Calculated properties

Compound; System; Theory; Remark; G_rel of the reactant complex (RC) at 25 °C, with the infinitely separated reactants set to zero [kJ/mol]; ΔG‡(TS1) vs. separated reactants (Si–O formation + H transfer, 25 °C) [kJ/mol]; Free energy ΔG of the reaction intermediate referenced to infinitely separated reactants (adduct, 25 °C) [kJ/mol]; G(TS2) − G(separated reactants) for Si–O bond breaking with H transfer at 25 °C [kJ/mol]; ΔG of the product complex vs. separated reactants (25 °C) [kJ/mol]
Si–O bond scission in Si(OH)3-OSiH3, a molecular model of SiO2, via acidic hydrolysis with H3O⁺ in water; 1 M etchant, 2 more waters treated explicitly, associative channel; LC-ωPBE-D3(BJ)/SMD//B3LYP-D4; "this method missed its lab check; probably too high, as the hydronium must stay beside the bond"; 23.9; 81.8; 72.6; 82.0; 51.7